- Sr3In4O9 (space group R3): SevenNet-0 (machine-learned potential) bulk modulus 117 GPa
- LaAlBr6 (space group Fm-3m): PBEsol volume 38.7 Å³/atom
- Ca2Pd4SiGeP2 (space group Amm2): SevenNet-0 (machine-learned potential) volume 17.7 Å³/atom
- Ti2N2O (space group I4/mmm): r2SCAN (remark: without LO-TO splitting) highest zone-center phonon 783 cm-1
- Sr2Ca4TeSe4S (space group C2): r2SCAN density 3.980 g/cm³, mean distance to the nearest neighbour 2.978 Å, lattice constant a 7.457 Å, lattice constant b 12.92 Å, lattice constant c 7.456 Å, β of the conventional cell 109.5 °
- Na2SnGeCl6 (space group R3), uniaxial [1-100] strain of -1.5%, laterally clamped: HSE06 theoretical band gap 4.55 eV
- FeRh3Al2 (space group P4/mmm), under uniaxial strain of -3% in the [100] direction: SevenNet-l3i5 (machine-learned potential) volume 13.2 Å³/atom
- NiCo2Al3 (space group P4/mmm): MS-B86bl volume 11.6 Å³/atom
- Cs2Mg2PAs (space group P4mm): r2SCAN (remark: doubtful) hole mass (harmonic mean over directions) 0.824 m_e
- Mg2Al2S2Se3 (space group P-3m1): r²SCAN+D3(BJ)-ATM formation energy -1.35 eV/atom
- La3CSn (space group Pm-3m): r2SCAN density 6.383 g/cm³, mean distance to the nearest neighbour 2.827 Å, lattice constant a 5.222 Å, mean distance from the Sn site to its 12 nearest neighbours 3.693 Å [measured: a = 5.133 Å (cubic antiperovskite)]
- VSnS2Se2 (space group P-3m1), +1% (0001) biaxial strain: HSE06+D3(BJ) magnetic moment 0.17 μB/atom
- LaSb2O4I (space group P4/mmm): PBEsol electron effective mass 0.19 m_e
- Mg2PdNi (space group P4/mmm): HSE06 (remark: doubtful) mean Fermi velocity 7.738 10⁵ m/s
- TiMoS4 (space group R3m): BEEF-vdW density of states within about 0.2 eV of the Fermi level 0.293 states/eV per atom
- SrAgO2 (space group C2/m), uniaxial [001] strain of +2.4%, laterally clamped: r2SCAN (remark: doubtful) static dielectric constant 17.3
- TiCoSi (space group P-62m), uniaxial [11-20] strain of +2.4%, laterally clamped: PET-MAD-S 1.6 (machine-learned potential) energy relative to the unstrained cell 6.185 meV/atom, uniaxial stress, positive in tension 6.404 GPa
- Ga2TaNbO8 (space group Cm): PBEsol formation energy -2.45 eV/atom
- InGaS2 (space group P21/m): r2SCAN (remark: without LO-TO splitting) highest zone-center phonon 430 cm-1
- Ga4AsP3 (space group Amm2): HSE06 mean distance from P to its 4 nearest neighbours 2.381 Å
- ScAl3 (scandium trialuminide) (space group R-3m): HISS+SOC density of states within about 0.4 eV of the Fermi level 0.273 states/eV per atom
- LiZn2GaS4 (space group I-42m), at 15 GPa: LDA theoretical smallest direct gap 2.815 eV
- TiIrCoGe (space group I-4m2), under uniaxial strain of -1% in the [001] direction: r2SCAN volume 13.2 Å³/atom
- BaSrIn4O8 (space group P-31m): EV93 mean electronic relative permittivity 3.726, long-wavelength refractive index (mean over directions) 1.930
- SrCaS6 (space group P-4): PBEsol (remark: without LO-TO splitting) highest zone-center phonon 449 cm-1
- AlBiO3 (space group C2/m), +1% (001) biaxial strain: SevenNet-0 (machine-learned potential) volume 12.6 Å³/atom
- BeScAlSe4 (space group I-4): r2SCAN (remark: without LO-TO splitting) highest zone-center phonon 459 cm-1
- Ti2NbAl3 (space group Cmmm): HSE06 volume 16.1 Å³/atom
- Ca2SnTe3 (space group Immm): r2SCAN volume 32.7 Å³/atom
- Li4TiS4 (space group I-42m): HSE06 (remark: without LO-TO splitting) highest zone-center phonon 503 cm-1
- YAuAgAl (space group Imm2): vdW-DF-C09 theoretical band gap 0.00 eV
- BaPdRhGe2 (space group I-4m2), at the lattice parameters of BaCoRhGe2: r2SCAN resistivity times mean free path, ρλ (along c) 19.13 10⁻¹⁶ Ω m²